Computed values

monoclinic W5Sc (P2/m, monoclinic)
functional: GAM
N(E) within ~0.4 eV of EF: 0.744 states/eV per atom

TiSSe (Pmn21)
functional: r2SCAN+rVV10
N(E) within ~0.4 eV of EF: 0.267 states/eV per atom

tetragonal CoNb5 (P4/mmm, tetragonal)
functional: WC
N(E) within ~0.4 eV of EF: 1.133 states/eV per atom

orthorhombic Cu4CdCaO6 (Pmm2, orthorhombic)
functional: optB88-vdW
N(E) within ~0.4 eV of EF: 0.311 states/eV per atom
excess enthalpy over a mechanical mixture of Pmmn CaCu2O3 and Pmmn CdCu2O3: 1.383 meV per atom

monoclinic Sn2Au2LaSr (C2/m, monoclinic)
functional: PBEsol
N(E) within ~0.4 eV of EF: 0.496 states/eV per atom
highest zone-center phonon frequency of the computed cell: 173.0 cm-1

Cd3HgSb4As2P2 (Cm)
functional: rSCAN
N(E) within ~0.4 eV of EF: 0.371 states/eV per atom

monoclinic In3Zr2HfMg6 (C2/m, monoclinic)
functional: r2SCAN
N(E) within ~0.4 eV of EF: 0.427 states/eV per atom
highest zone-center phonon frequency of the computed cell: 291.6 cm-1
excess enthalpy over a mechanical mixture of P4/mmm Mg2HfIn and P4/mmm Mg2ZrIn: -0.114 meV per atom

Nb3SnS7Se (P3m1)
functional: GFN1-xTB (tight binding)
remark: doubtful: it relaxed to a cell whose proportions differ from the given one's by over 8%
N(E) within ~0.4 eV of EF: 0.878 states/eV per atom

cubic AgPd4Sr (F-43m, cubic)
functional: r2SCAN+SOC
N(E) within ~0.4 eV of EF: 0.593 states/eV per atom

HfMoGe (Pnma), +3% biaxial strain in the (100) plane
functional: HISS
N(E) within ~0.4 eV of EF: 0.293 states/eV per atom
total energy per atom referenced to zero strain: 29.39 meV per atom
mean in-plane stress (negative in compression): 9.052 GPa

MnPtO4 (I41md)
functional: r2SCAN
remark: not the ground state
N(E) within ~0.4 eV of EF: 0.212 states/eV per atom
spin polarisation near the Fermi level: 44.91 %
maximum spin magnetic moment on a single atom: 2.549 μB

orthorhombic CoGe2 (cobalt digermanide) (Cmce, orthorhombic)
functional: HSE06
N(E) within ~0.4 eV of EF: 0.261 states/eV per atom

monoclinic ordered Ta5Mo0.5W0.5 (C2/m, monoclinic)
functional: HSEsol+SOC
N(E) within ~0.4 eV of EF: 0.911 states/eV per atom
excess enthalpy over a mechanical mixture of P2/m Ta5Mo and P2/m Ta5W: -0.263 meV per atom

orthorhombic WVZr (Imma, orthorhombic)
functional: HSE06
N(E) within ~0.4 eV of EF: 0.989 states/eV per atom
highest zone-center phonon frequency of the computed cell: 292.7 cm-1

tetragonal ordered Sc4ZrZn0.5Hg0.5 (I4/mmm, tetragonal), [110] axis strained uniaxially by -1%
functional: PBEsol
N(E) within ~0.4 eV of EF: 1.343 states/eV per atom
total energy per atom referenced to zero strain: 0.512 meV per atom
σ_uniaxial (tensile > 0): -0.808 GPa

Ta2VCo3 (R-3m)
functional: r2SCAN
N(E) within ~0.4 eV of EF: 1.000 states/eV per atom
highest zone-center phonon frequency of the computed cell: 339.5 cm-1

Li3CrMo2O6 (C2/m)
functional: PBEsol
remark: not the ground state
N(E) within ~0.4 eV of EF: 0.213 states/eV per atom
spin polarisation near the Fermi level: -18.18 %
maximum spin magnetic moment on a single atom: 1.731 μB

orthorhombic VNb2Ta4 (Cmmm, orthorhombic)
functional: r2SCAN
N(E) within ~0.4 eV of EF: 0.916 states/eV per atom
highest zone-center phonon frequency of the computed cell: 332.1 cm-1
excess enthalpy over a mechanical mixture of P6/mmm Ta4V3 and P6/mmm Ta4Nb3: 4.190 meV per atom

tetragonal ordered Ba0.75Sr0.25InN (I4mm, tetragonal)
functional: r2SCAN+SOC
N(E) within ~0.4 eV of EF: 0.207 states/eV per atom
excess enthalpy over a mechanical mixture of P4/nmm SrInN and P4/nmm BaInN: 14.30 meV per atom

monoclinic Au2AgPt3Ca3Sr3 (C2, monoclinic)
functional: optPBE-vdW
N(E) within ~0.4 eV of EF: 0.401 states/eV per atom
excess enthalpy over a mechanical mixture of Amm2 SrCaPtAu and Amm2 SrCaPtAg: -0.912 meV per atom

Cr4Ir3Rh (I4/mmm)
functional: PBEsol
N(E) within ~0.4 eV of EF: 1.069 states/eV per atom
isotropic shear modulus μ (Hill approximation): 188.8 GPa
isotropic Young's modulus in the Voigt–Reuss–Hill (VRH) scheme: 474.7 GPa
highest zone-center phonon frequency of the computed cell: 243.0 cm-1
Poisson's ratio (Hill): 0.257
longitudinal sound velocity vl (polycrystalline): 6.297 km s⁻¹

orthorhombic Sn3Co6V2Ti (Immm, orthorhombic)
functional: mBEEF
N(E) within ~0.4 eV of EF: 0.343 states/eV per atom
spin polarisation near the Fermi level: 95.47 %
maximum spin magnetic moment on a single atom: 1.204 μB

monoclinic Nb2HfSnS8 (P2/m, monoclinic)
functional: r2SCAN+D3(BJ)
N(E) within ~0.4 eV of EF: 0.418 states/eV per atom

trigonal V5HfC3N3 (P3m1, trigonal)
functional: r2SCAN+SOC
N(E) within ~0.4 eV of EF: 0.488 states/eV per atom

orthorhombic NiPdCaP2 (F222, orthorhombic)
functional: BEEF-vdW
N(E) within ~0.4 eV of EF: 0.489 states/eV per atom

A15 Mo3Al (Pm-3n)
functional: LDA
N(E) within ~0.4 eV of EF: 0.419 states/eV per atom

ZrTa2Rh9 (P-3m1)
functional: LDA
N(E) within ~0.4 eV of EF: 0.715 states/eV per atom

cubic NbCrBa2S6 (Fm-3m, cubic)
functional: PBEsol
remark: not the ground state
N(E) within ~0.4 eV of EF: 0.414 states/eV per atom
spin polarisation near the Fermi level: 32.97 %
isotropic shear modulus μ (Hill approximation): 38.44 GPa
isotropic Young's modulus in the Voigt–Reuss–Hill (VRH) scheme: 99.43 GPa
C11: 131.8 GPa
C12: 54.27 GPa

cubic ordered Zn0.25Cd0.75S (Pm-3m, cubic)
functional: r2SCAN
remark: doubtful
N(E) within ~0.4 eV of EF: 0.200 states/eV per atom

monoclinic Al2LaCaSi2 (C2/m, monoclinic)
functional: PBEsol
N(E) within ~0.4 eV of EF: 0.456 states/eV per atom

rhombohedral WNb3O8 (R3m, rhombohedral)
functional: r2SCAN+D3(BJ)
N(E) within ~0.4 eV of EF: 0.532 states/eV per atom
highest zone-center phonon frequency of the computed cell: 730.2 cm-1

orthorhombic Ga3In2BSb6 (Pmm2, orthorhombic)
functional: vdW-DF3-opt2
N(E) within ~0.4 eV of EF: 0.104 states/eV per atom